Computed values

Q: What does DFT-r2SCAN give for LiSiBO4 (I-4) (temperature: 300)?
A: The c-axis lattice thermal conductivity at room temperature from the Boltzmann transport equation with r2SCAN is 27.47 W/m-K.

Task: estimate the DFT-HSE06 result for Al5Mn6Si6 (I4mm).
Answer: theoretical direct band gap 0.98 eV

Q: What does DFT-r2SCAN give for CHfPTa (R3m)?
A: The elastic shear modulus is 154 GPa and the Young's modulus is 375 GPa.

Q: What does DFT-HSE06 give for As4CaCdSi2 (I-4) (carriers: holes)?
A: The smallest eigenvalue of the HSE06 hole effective mass tensor is 0.11 mₑ, the largest eigenvalue of the HSE06 hole effective mass tensor is 0.60 mₑ, the assured hole DOS mass mdh calculated with the HSE06 hybrid functional is 0.32 mₑ, the Nv*K* for holes (HSE06) is 1.5, the assured p-type complexity factor at the HSE06 level is 1.5 and the minimum same-k energy spacing between the topmost valence band and the next near the valence band maximum in HSE06 is 0.69 eV.

Q: What does Boltzmann equation in the hybrid HSE06 give for pyrochlore Lu2O7V2 (temperature: 300)?
A: The mean relative phonon linewidth at room temperature (BTE, HSE06) is 17.73 %.

Q: What does r2SCAN+rVV10 give for Cs2GeTe4Zn (C2/c) (temperature: 300)?
A: The maximum directional lattice thermal conductivity at room temperature from the Boltzmann transport equation with r2SCAN is 0.37 W/m-K, the directionally averaged lattice thermal conductivity κl at room temperature for a monoisotopic composition (Peierls–Boltzmann equation, r2SCAN) is 0.31 W/m-K, the 4ph scattering rate Γ_4ph normalised by the total rate for heat-carrying modes at room temperature (BTE with r2SCAN force constants) is 16.5 %, the Λ at κ_cum/κL = 0.5 (r2SCAN phonon BTE, 300 K) is 10.4 nm, the κph,a (300 K, r2SCAN BTE) is 0.37 W/m-K and the lattice thermal conductivity along the b axis at room temperature (BTE, r2SCAN) is 0.35 W/m-K.

Task: estimate the DFT-r2SCAN result for the (211) face of BaLa2Se4 (I-42d).
Answer: γ_surf 0.61 J m⁻²

Task: estimate the DFT-r2SCAN result for CeCmO4 (P21/m).
Answer: crystallographic density Dx 9.92 g/cm^3, energy relative to competing phases 140 meV per atom, cohesive energy Ec 6.42 eV per atom and density of states at the Fermi energy 0.49 per eV per atom